crystal & symmetry & method & remark & formation energy from the elements [eV per atom] \\
\hline
orthorhombic TiNbO4 & Cmmm & GGA-PBEsol & - & -2.89 \\
AlSbP2I2 & P2/m & PET-MAD-S 1.6 (machine-learned potential) & doubtful: it relaxed to a cell whose proportions differ from the given one's by over 8% & -0.06 \\
Mg6ZnS7 & R-3m & GGA-PBE & - & -1.29 \\
hexagonal Fe2PI & P-6m2 & GGA-PBE & - & 0.08 \\
monoclinic ZrNb3Si4 & Pm & revTPSS & doubtful: it includes the strain energy of another functional's geometry & -0.76 \\
trigonal Sc2InN3 & P-3m1 & SevenNet-l3i5 (machine-learned potential) & - & -1.20 \\
TaCuBr2F & Pmmm & rSCAN & doubtful: it includes the strain energy of another functional's geometry & -0.73 \\
trigonal VWS3Se & P3m1 & PBE+D3(BJ) & - & -0.87 \\